Simulation summary

Formula; System; Method; Remark; Core-level Ge 3d5/2 binding-energy shift (relative to Ge bonded to 4 Cl in gaseous GeCl4) [eV]
clean (1̄11)-oriented monoclinic ZrO₂ surface; "Ge atom (in Cl3Ge; bonded to 3 Cl, and to O of the surface) of reacted GeCl4 (split into Cl3Ge (on O and Zr) and Cl (on Zr)), adsorption density 0.75 nm⁻²"; PBEsol ΔSCF on r2SCAN+rVV10 geometries; "not checked against measurements; a 3p hole stands in for the 3d one; other products may be lower"; -1.39